Calculated properties

According to MACE-MPA-0 (machine-learned potential), WNi₄Al [F4̄3m, no. 216] (remark: without LO-TO splitting) has a highest optical phonon frequency at Γ of 384 cm⁻¹.
According to SevenNet-0 (machine-learned potential), Mg₄RhHg₂Ag [R3̄m, no. 166] (remark: without LO-TO splitting) has a highest optical phonon frequency at Γ of 225 cm⁻¹.
According to MACE-MPA-0 (machine-learned potential), Zr2Rh4CoNi [Cmmm] (remark: without LO-TO splitting) has a highest optical phonon frequency at Γ of 209 cm⁻¹.
At the r2SCAN meta-GGA level, InGaAl₂O₆ [Cm, no. 8] (remark: without LO-TO splitting) shows a highest optical phonon frequency at Γ of 843 cm⁻¹.
According to PET-OMat-S (machine-learned potential), Co2Nb3Ge4 [C2/m] (remark: without LO-TO splitting) has a highest optical phonon frequency at Γ of 322 cm⁻¹.
At the PET-MAD-S 1.6+D3(BJ) (machine-learned potential) level, NaK3ZrSe2S2 [Cmm2] (remark: without LO-TO splitting) shows a highest optical phonon frequency at Γ of 409 cm⁻¹.
At the PET-OMAD-S (machine-learned potential) level, Lu₃HfN₄ [Cmmm, no. 65] (remark: without LO-TO splitting) shows a highest optical phonon frequency at Γ of 615 cm⁻¹.
At the GGA-PBEsol level, HfPo [P6₃/mmc, no. 194] (remark: without LO-TO splitting) shows a highest optical phonon frequency at Γ of 141 cm⁻¹.
According to PET-OMAD-S (machine-learned potential), HgZnSSe [R3m, no. 160] (remark: without LO-TO splitting) has a highest optical phonon frequency at Γ of 310 cm⁻¹.
According to MACE-MPA-0 (machine-learned potential), CrAg3S4 [P-43m] (remark: without LO-TO splitting) has a highest optical phonon frequency at Γ of 356 cm⁻¹.
According to SevenNet-0 (machine-learned potential), IrNi₆Ag [P4/mmm, no. 123] (remark: without LO-TO splitting) has a highest optical phonon frequency at Γ of 253 cm⁻¹.
At the EAM (force field) level, CoCu₂Pt₂Pd₄ [Imm2, no. 44] (remark: without LO-TO splitting) shows a highest optical phonon frequency at Γ of 224 cm⁻¹.
At the PET-OMAD-S (machine-learned potential) level, CaAsP₂ [P1̄, no. 2] (remark: without LO-TO splitting) shows a highest optical phonon frequency at Γ of 441 cm⁻¹.
According to PET-MAD-S 1.6 (machine-learned potential), SrTaBr₇ [P2₁/m, no. 11] (remark: without LO-TO splitting) has a highest optical phonon frequency at Γ of 280 cm⁻¹.
According to GGA-PBEsol, V₆NO [R3̄, no. 148] (remark: without LO-TO splitting) has a highest optical phonon frequency at Γ of 694 cm⁻¹.
At the MACE-MPA-0+D3(BJ) (machine-learned potential) level, SrZrTi2O7 [C2] (remark: without LO-TO splitting) shows a highest optical phonon frequency at Γ of 808 cm⁻¹.
At the PET-OMat-S (machine-learned potential) level, Co₃AuSn₆ [R3̄m, no. 166] (remark: without LO-TO splitting) shows a highest optical phonon frequency at Γ of 198 cm⁻¹.
At the PBEsol+D3(BJ) level, BaCaSb [P4/nmm] (remark: without LO-TO splitting) shows a highest optical phonon frequency at Γ of 218 cm⁻¹.
At the MACE-MPA-0 (machine-learned potential) level, Fe₂Co₂Ni₅ [C2/m, no. 12] (remark: without LO-TO splitting) shows a highest optical phonon frequency at Γ of 244 cm⁻¹.
At the GGA-PBEsol level, Fe₇Pd [Pmmm, no. 47] (remark: without LO-TO splitting) shows a highest optical phonon frequency at Γ of 311 cm⁻¹.
At the PET-OMat-S (machine-learned potential) level, Y₂CrTeO₈ [Cmmm, no. 65] (remark: without LO-TO splitting) shows a highest optical phonon frequency at Γ of 726 cm⁻¹.
According to PET-OMat-S (machine-learned potential), Pt₈SbP₂ [C2/m, no. 12] (remark: without LO-TO splitting) has a highest optical phonon frequency at Γ of 363 cm⁻¹.
According to rVV10, Sn₃PtSSe₇ [Cm, no. 8] (remark: without LO-TO splitting) has a highest optical phonon frequency at Γ of 273 cm⁻¹.
At the GGA-PBEsol level, Ti2RuNiBi2 [I-42d] (remark: without LO-TO splitting) shows a highest optical phonon frequency at Γ of 259 cm⁻¹.
According to GGA-PBEsol, Cu2CdSiO4 [Ama2] (remark: without LO-TO splitting) has a highest optical phonon frequency at Γ of 900 cm⁻¹.
At the GGA-PBEsol level, Ru₂VO₆ [P4̄2₁m, no. 113] (remark: without LO-TO splitting) shows a highest optical phonon frequency at Γ of 820 cm⁻¹.
According to HSE06 hybrid DFT, Ti2Au2C [R-3m] (remark: without LO-TO splitting) has a highest optical phonon frequency at Γ of 676 cm⁻¹.
At the PET-OMat-S (machine-learned potential) level, Ir7Fe2 [P-31m] (remark: not the ground state; without LO-TO splitting) shows a highest optical phonon frequency at Γ of 235 cm⁻¹.
According to GGA-PBEsol, Fe₆GaGe₂ [P6̄2m, no. 189] (remark: without LO-TO splitting) has a highest optical phonon frequency at Γ of 306 cm⁻¹.
According to PET-OMat-S (machine-learned potential), YPtMn [Pmma, no. 51] (remark: not the ground state; doubtful: it relaxed to a cell whose proportions differ from the given one's by over 8%; without LO-TO splitting) has a highest optical phonon frequency at Γ of 249 cm⁻¹.
At the GGA-PBEsol level, LaRuOsSi₂ [I4̄m2, no. 119] (remark: without LO-TO splitting) shows a highest optical phonon frequency at Γ of 402 cm⁻¹.
According to PET-OMAD-S (machine-learned potential), Zr₂TiSi₂ [P4/mbm, no. 127] (remark: without LO-TO splitting) has a highest optical phonon frequency at Γ of 414 cm⁻¹.